We ran HSE06 on AgBS2 (I-42d) and found that its theoretical smallest direct gap is 3.153 eV.